Simulation summary

Q: What does r2SCAN+D3(BJ)-ATM give for neutral Ti(Nb) in Zr2Ti3NbN6 (zirconium titanium niobium nitride) (P3m1) (cell size N_atoms = 48) (remark: doubtful: the cells may differ in a second way, such as a distortion that only some of them made, so their differences needn't come from the stated change)?
A: The density of states within about 0.4 eV of the Fermi level is 0.382 states/eV per atom.

Q: What does HSE06 hybrid DFT give for the Pt-Cu compound Pt2Cu3 (P42/m)?
A: The density of states within about 0.4 eV of the Fermi level is 0.358 states/eV per atom.

Task: estimate the HSE06 hybrid DFT result for Ge(Ga) (site 3 of 3) in Ba-Pt-Pd-Ga compound Ba2Pt3PdGa4 (C222) (1 in every 12 substituted).
Answer: density of states within about 0.4 eV of the Fermi level 0.425 states/eV per atom

Task: estimate the r2SCAN meta-GGA result for Zn substituting for Ga (site 1 of 3) in Ba2AgGa4Ge3 (C222) (1 in 12).
Answer: density of states within about 0.4 eV of the Fermi level 0.314 states/eV per atom

Q: What does DFT (PBEsol) give for neutral V(W) in Zr3WC4 (zirconium tungsten carbide) (R-3m) (cell size N_atoms = 32)?
A: The density of states within about 0.4 eV of the Fermi level is 0.277 states/eV per atom.

Task: estimate the HSE06 hybrid DFT result for the Nb-Pd compound NbPd2 (Immm).
Answer: density of states within about 0.4 eV of the Fermi level 0.488 states/eV per atom

Task: estimate the HSE06 hybrid DFT result for B(C) (site 2 of 5) in TiSi3TaC5 (P3m1) (1 in every 20 substituted).
Answer: density of states within about 0.4 eV of the Fermi level 0.147 states/eV per atom

Q: What does DFT-LDA give for the Ti-Co-Al compound TiCo2Al5 (I4/mmm)?
A: The density of states within about 0.4 eV of the Fermi level is 0.511 states/eV per atom.

Q: What does WC give for Ti3Cr2Si3 (P63/mcm) (remark: doubtful: the average over energy may be far from the value at the Fermi level itself, and can even change the other way)?
A: The density of states within about 0.4 eV of the Fermi level is 0.798 states/eV per atom.

Task: estimate the r2SCAN meta-GGA result for a neutral Ni vacancy (site 1 of 5) in MnNi14As (P4/mmm) (32-atom cell).
Answer: density of states within about 0.4 eV of the Fermi level 0.923 states/eV per atom, spin polarisation near the Fermi level -60.04 % and largest spin moment on one atom 3.631 μB

Q: What does r2SCAN+rVV10+SOC give for the Pd-Al compound Pd6Al5 (Immm)?
A: The density of states within about 0.4 eV of the Fermi level is 0.347 states/eV per atom.

Q: What does optB88-vdW give for Hf3SSe3Te2 (P3m1)?
A: The density of states within about 0.4 eV of the Fermi level is 0.204 states/eV per atom.

Q: What does HSE06 hybrid DFT give for Si(C) in Ti4C2PSe (P-6m2) (1 in every 8 substituted)?
A: The density of states within about 0.4 eV of the Fermi level is 0.316 states/eV per atom.

Task: estimate the DFT (PBEsol) result for Al(Pt) (next to 12 Pt) in Pt-Cu compound Pt7Cu (Fm-3m) (1 in every 28 substituted).
Answer: density of states within about 0.4 eV of the Fermi level 1.050 states/eV per atom

Task: estimate the MVS result for Cl(O) (6-fold site) in lanthanum copper oxide (Cmce) (1 in every 16 substituted).
Answer: density of states within about 0.4 eV of the Fermi level 0.136 states/eV per atom

Task: estimate the optB88-vdW result for neutral Ir(Au) in V-Ir-Au compound V6IrAu (Pm-3) (cell size N_atoms = 32).
Answer: density of states within about 0.4 eV of the Fermi level 1.062 states/eV per atom

Q: What does r2SCAN+D3(BJ) give for Ta substituting for Hf in HfSnSe2Te2 (P-3m1) (1 in 4)?
A: The density of states within about 0.4 eV of the Fermi level is 0.234 states/eV per atom.

Task: estimate the BLYP result for SrCu2SnSb2 (P-3m1).
Answer: density of states within about 0.4 eV of the Fermi level 0.192 states/eV per atom

Task: estimate the HSE06 hybrid DFT result for MgNiSi (magnesium nickel silicide) (I4/mmm).
Answer: density of states within about 0.4 eV of the Fermi level 0.335 states/eV per atom

Q: What does DFT (PBEsol) give for La6PAs5 (C2/m)?
A: The density of states within about 0.4 eV of the Fermi level is 0.189 states/eV per atom.

Task: estimate the r2SCAN+rVV10 result for Ni substituting for Pt in Ca2Pt3Sn (R-3m) (1 in 12).
Answer: density of states within about 0.4 eV of the Fermi level 0.436 states/eV per atom

Task: estimate the r2SCAN meta-GGA result for Pt(Mn) in manganese aluminum (Pm-3m) (with 6.25% platinum).
Answer: density of states within about 0.4 eV of the Fermi level 0.500 states/eV per atom, spin polarisation near the Fermi level -37.56 %, net spin moment of the cell 48.82 μB and largest spin moment on one atom 3.450 μB

Task: estimate the HISS result for the Ta-Ti-W-Mo compound Ta2Ti3WMo10 (Pmmm).
Answer: density of states within about 0.4 eV of the Fermi level 0.723 states/eV per atom

Q: What does DFT-LDA give for Ca2BiS (calcium bismuth sulfide) (R-3m)?
A: The density of states within about 0.4 eV of the Fermi level is 0.290 states/eV per atom.

Task: estimate the DFT (PBEsol) result for La4P3F (Cmmm).
Answer: density of states within about 0.4 eV of the Fermi level 0.415 states/eV per atom

Q: What does OFR2 give for neutral V(Nb) in Nb-Ir-Co compound Nb2IrCo3 (P63/mmc) (cell size N_atoms = 36) (remark: doubtful: the cells may be in different spin or electronic states, so their differences needn't come from the stated change)?
A: The density of states within about 0.4 eV of the Fermi level is 1.290 states/eV per atom and the net spin moment of the cell is 9.248 μB.

Q: What does r2SCAN meta-GGA give for neutral V(Mg) in Mg-Ti-Pd-In compound MgTiPdIn (P4mm) (cell size N_atoms = 32)?
A: The density of states within about 0.4 eV of the Fermi level is 0.736 states/eV per atom.

Task: estimate the DFT-LDA result for the Cr-Al compound CrAl12 (Im-3).
Answer: density of states within about 0.4 eV of the Fermi level 0.389 states/eV per atom

Q: What does DFT-LDA give for Cl substituting for S (next to 2 Mo and 1 Nb) in NbMo3S3Se5 (Cm) (1 in 6)?
A: The density of states within about 0.4 eV of the Fermi level is 0.214 states/eV per atom.

Task: estimate the OFR2 result for Co8NiAg (P3m1).
Answer: density of states within about 0.4 eV of the Fermi level 0.826 states/eV per atom, spin polarisation near the Fermi level -62.64 % and largest spin moment on one atom 1.755 μB

Task: estimate the HISS result for Bi(W) in tungsten digermanide (I4/mmm) (1 in every 9 substituted).
Answer: density of states within about 0.4 eV of the Fermi level 0.227 states/eV per atom

Task: estimate the r2SCAN-L result for neutral V(Cu) (site 2 of 2) in Ti2RhPtCu2Al2 (P-4m2) (cell size N_atoms = 32).
Answer: density of states within about 0.4 eV of the Fermi level 0.612 states/eV per atom